Computed values

Calculations on WPt2 [I4/mmm] with SCAN yield a volume per atom of 15.0 Å³ per atom.
Calculations on TiV2Ru [F-43m, No. 216] (at 3 GPa) with DFT (PBEsol) yield a volume per atom of 13.3 Å³ per atom.
With DFT (PBEsol), we obtain for Ag2Al2TeSe3 [Pm] a volume per atom of 25.8 Å³ per atom.
Calculations on Ge4SSeTe2 [R3m, No. 160] with DFT (PBEsol) (remark: doubtful: it relaxed to a cell whose proportions differ from the given one's by over 8%) yield a volume per atom of 22.9 Å³ per atom.